Calculated properties

Task: estimate the r²SCAN+rVV10//rev-vdW-DF2 result for splitting of chemisorbed Mo(CH3) into a molybdenum adatom and adsorbed CH3 on Mo(110) (remark: this method puts whole depositions too far uphill).
Answer: Δ_rE for separately adsorbed species -0.52 eV

Q: What does LAK on r²SCAN geometries give for an O atom (bonded to 1 In, 2 Ga and 1 Zn; 3.54 Å from the defect) at interstitial H (charge -1; as a hydroxyl; nearest metals Ga at 2.4 Å, Ga at 2.4 Å, In at 2.6 Å, In at 2.6 Å and Ga at 3.0 Å) in In-Ga-Zn oxide (amorphous, 1:3:2 metal atomic ratio) (remark: such values missed their lab check; a learned potential made the glass; it may ionize in a larger cell; metals trap two of the electrons, and in HSE06 such forms are almost never as stable as charge +1; the sign means little, as η is near 1)?
A: The ¹⁷O quadrupolar coupling constant C_Q is 2.88 MHz.

Task: estimate the r²SCAN+rVV10 on rescaled r²SCAN geometries result for O_{i} migration in hexagonal Ru (space group P63/mmc) (remark: the same calculation in r2SCAN missed its lab check on diffusivities; reaching this path from the most stable site may cost more).
Answer: 3D migration energy barrier E_m without zero-point correction 1.45 eV and ZPE-corrected 3D migration barrier (ZPE from r2SCAN) 1.41 eV

Q: What does r²SCAN-D4//ωB97X-D3(BJ) give for the post-reactive complex for Al(CH3)2Cl + Si2H6 → Al(SiH3)(CH3)Cl + SiH3CH3 (silylation, gas phase) (singlet state) (remark: not checked against measurements)?
A: The enthalpy at 298 K with respect to the infinitely separated reactants is -23.0 kJ mol⁻¹.